Task: estimate the r2SCAN+rVV10 shifted to the HSE06 gap result for C12H9F3N2Si (P-1, no. 2).
Answer: theoretical E_onset − Eg 0.12 eV, E_onset (direct absorption, α = 10/μm) 2.54 eV, optical absorption coefficient for vertical transitions at a wavelength of 589 nm 0.00 per μm and ideal solar conversion efficiency of a 0.5 micron thick PV cell without phonon-assisted absorption 11.5 %

Task: estimate the r2SCAN+rVV10 shifted to the HSE06 gap result for K2SrHfTe4 (P2/m, no. 10).
Answer: theoretical E_onset − Eg 0.12 eV, E_onset (direct absorption, α = 10/μm) 2.46 eV, optical absorption coefficient for vertical transitions at a wavelength of 589 nm 1.0 per μm and ideal solar conversion efficiency of a 0.5 micron thick PV cell without phonon-assisted absorption 24.5 %

Q: What does r2SCAN+rVV10 shifted to the HSE06 gap give for Ba2US6 (P42/nmc)?
A: The theoretical E_onset − Eg is 0.24 eV, the E_onset (direct absorption, α = 10/μm) is 2.48 eV, the optical absorption coefficient for vertical transitions at a wavelength of 589 nm is 1.0 per μm and the ideal solar conversion efficiency of a 0.5 micron thick PV cell without phonon-assisted absorption is 16.9 %.

Q: What does r2SCAN+rVV10 shifted to the HSE06 gap give for SrAuScTe3 (P21/m, no. 11)?
A: The theoretical E_onset − Eg is 0.18 eV, the E_onset (direct absorption, α = 10/μm) is 2.07 eV, the optical absorption coefficient for vertical transitions at a wavelength of 589 nm is 11 per μm and the ideal solar conversion efficiency of a 0.5 micron thick PV cell without phonon-assisted absorption is 17.1 %.